Calculated properties

r2SCAN meta-GGA gives monoclinic In3Pd4Co in No. 10 (+1.6% biaxial strain in the (001) plane, other dimensions held) a density of states within about 0.4 eV of the Fermi level of 0.389 states/eV per atom, a largest spin moment on one atom of 1.976 μB, an energy relative to the unstrained cell of 7.664 meV/atom and a mean in-plane stress, positive in tension of 4.479 GPa. HSE06 hybrid DFT predicts that monoclinic Al5NiRu4 in No. 12 (-1.5% uniaxial strain along [010]) has a volume of 13 Å³/atom.